Calculated properties

## Y2SnN (P63/mmc)
r2SCAN meta-GGA results
orbital-resolved DOS at EF for Y 4d (eV⁻¹ per Y atom): 0.45
orbital-resolved DOS at EF for Sn 5s (eV⁻¹ per Sn atom): 0.015
orbital-resolved DOS at EF for Sn 5p (eV⁻¹ per Sn atom): 0.17
orbital-resolved DOS at EF for N 2p (eV⁻¹ per N atom): 0.026

## Mn2CdTl3F9 (P-3m1)
r²SCAN+U results
TN: 26 K
T_MFA: 48 K
Curie–Weiss temperature: -63 K
magnon bandwidth: 4.5 meV
spin-wave velocity vsw (maximum): 2.1 km/s
spin-wave velocity along the slowest direction: 1.7 km/s

## NiCo2 (Immm)
r2SCAN meta-GGA results
cobalt 3d occupation number per atom: 7.7
occupied Co 3d band center relative to the Fermi level: -2.91 eV
nickel 3d occupation number per atom: 8.8
occupied Ni 3d band center relative to the Fermi level: -2.40 eV

## Ni2MgY2 (P4/mbm)
r2SCAN meta-GGA results
absorption cross section per unit volume of a small sphere in water from 400 to 700 nm: 18 μm²/μm³
absorption cross section per unit volume of a small sphere in water from 700 to 1350 nm: 4.6 μm²/μm³

## K2Pd(SeO4)2 (P-1)
r2SCAN meta-GGA results
a-axis hole mass mh,a: 4.8 m_0

## Ga4AuPt3Y2 (P-4m2)
r2SCAN meta-GGA results
ε1 at 633 nm: -7.7
dielectric loss factor ε″ at 633 nm wavelength: 12

## LaCrSbO6 (Cc)
r²SCAN+U results
slope of Eg versus pressure: -3.8 meV/GPa
theoretical hydrostatic deformation potential of the gap (dE_g/dlnV): 0.52 eV
theoretical slope of the minimum direct gap vs. ln(V/V0): 0.50 eV
normalized volume derivative of the magnetic moment, (V/M)(dM/dV): 0.40
inverse volume compressibility: 139 GPa

## Al3CuPd4 (P4/mmm)
r2SCAN meta-GGA results
palladium 4d occupation number per atom: 9.4
occupied Pd 4d band center relative to the Fermi level: -3.90 eV
copper 3d occupation number per atom: 9.8
occupied Cu 3d band center relative to the Fermi level: -2.43 eV
aluminum 3p occupation number per atom: 2.2
occupied Al 3p band center relative to the Fermi level: -4.29 eV

## GaZn2Rh3 (Cmmm)
r2SCAN meta-GGA results
N(EF): 0.32 per eV per atom

## C15H26O3S (P1)
r²SCAN+rVV10 results
n-type DOS effective mass: 5.8 m_0
effective conduction band density of states (300 K): 3.5e+20 cm^-3
gap to the next-higher conduction band: 0.25 eV
mh*: 11 m_0
valence band DOS mass: 9.3 m_0
valence-band effective DOS at 300 K: 7.1e+20 cm^-3

## ReWNb3 (Cmcm)
r2SCAN meta-GGA results
N(EF): 0.53 per eV per atom

## PaBr5 (P2_1/c)
r²SCAN+rVV10 results
theoretical spin-orbit-corrected direct band-gap energy: 1.93 eV